DFT results

With MACE-MPA-0 (machine-learned potential), we obtain for BaMgAg2As2O8 [P-3] (remark: without LO-TO splitting) a top zone-centre optical mode of 829 1/cm.
Calculations on CCl3F3Si [C2/m] with r²SCAN+D3(BJ) (remark: without LO-TO splitting) yield a top zone-centre optical mode of 1197 1/cm.
With PBEsol, we obtain for Sn<sub>2</sub>HgC<sub>3</sub>N<sub>6</sub> [C2/m, #12] (remark: without LO-TO splitting) a top zone-centre optical mode of 2091 1/cm.
Calculations on beta-brass (CuZn) [Pm-3m, #221] (+0.75% biaxial strain in the (111) plane) with PET-OMAD-S (machine-learned potential) (remark: without LO-TO splitting) yield a top zone-centre optical mode of 207 1/cm.
Calculations on C10H14O4Pt [P-1] with rVV10 (remark: without LO-TO splitting) yield a top zone-centre optical mode of 3113 1/cm.
Calculations on TiAg2Al [P4/mmm] with PBEsol (remark: without LO-TO splitting) yield a top zone-centre optical mode of 248 1/cm.
With PET-OMat-S (machine-learned potential), we obtain for Ba<sub>3</sub>Sc<sub>2</sub>Cr<sub>2</sub>As<sub>2</sub>O<sub>5</sub> [I4/mmm, #139] (remark: without LO-TO splitting) a top zone-centre optical mode of 681 1/cm.
Calculations on Ti2Cr2N3 [I4/mmm] with PET-OMat-S (machine-learned potential) (remark: without LO-TO splitting) yield a top zone-centre optical mode of 692 1/cm.
Calculations on BeAu<sub>2</sub>GeSe<sub>4</sub> [Ama2, #40] with MACE-MPA-0 (machine-learned potential) (remark: without LO-TO splitting) yield a top zone-centre optical mode of 473 1/cm.
With SevenNet-l3i5 (machine-learned potential), we obtain for CrIn<sub>12</sub> [Im-3, #204] (remark: not the ground state; without LO-TO splitting) a top zone-centre optical mode of 114 1/cm.
Calculations on C<sub>15</sub>H<sub>10</sub>O<sub>2</sub> [P-1, #2] with PET-OMat-S+D3(BJ) (machine-learned potential) (remark: without LO-TO splitting) yield a top zone-centre optical mode of 3168 1/cm.
Calculations on ScWB<sub>2</sub> [Amm2, #38] with PET-OMat-S (machine-learned potential) (remark: without LO-TO splitting) yield a top zone-centre optical mode of 703 1/cm.